| crystal | symmetry | theory | magnetic moment [μ_B/atom] |
|---|---|---|---|
| AlNiTi2 | #139 | r2SCAN | 0.0 |